1. Ti substituting for W adjacent to V_Se in free-standing monolayer 2H-WSe₂: r²SCAN+rVV10 (remark: a lower bound, as the guest's own compounds aren't counted; not checked against measurements) uncharged-defect formation energy (W-rich, μ_Ti from bulk hcp Ti) 1.09 eV, uncharged-defect formation energy (Se-rich, μ_Ti from bulk hcp Ti) 0.28 eV
2. Nb_Mo in free-standing monolayer 2H-MoS₂ under 2% biaxial compressive strain: HSE06 (remark: a lower bound, as the guest's own compounds aren't counted; not checked against measurements) neutral dopant formation energy in Mo-rich conditions with bcc Nb as the dopant reference -0.09 eV, neutral dopant formation energy in S-rich conditions with bcc Nb as the dopant reference -2.97 eV
3. Mo on W's site in free-standing monolayer 2H-WS2: rev-vdW-DF2 (remark: not checked against measurements) ΔHf of the neutral defect from bcc Mo and bcc W -0.21 eV